DFT results

| Formula | Case | Functional | Remark | Initial-state oxygen 1s core-electron binding energy minus its mean value in the film without defects [eV] | Initial-state oxygen 1s core-electron binding energy minus that of the same atom without the defect [eV] |
|---|---|---|---|---|---|
| amorphous InGaZnO4 | O atom (bonded to 2 In, 1 Ga and 1 Zn; 3.56 Å from the defect) at interstitial H (charge -1; as a hydroxyl; nearest metals In at 2.6 Å, Zn at 2.6 Å, Ga at 2.7 Å, In at 2.7 Å and In at 2.7 Å) | r2SCAN meta-GGA | not checked against measurements; a learned potential made the glass; metals trap two of the electrons, and in HSE06 such forms are almost never as stable as charge +1; without the cell's charged background, about 0.2 eV higher per unit of positive charge; with the core hole its sign may differ | -0.09 | -0.16 |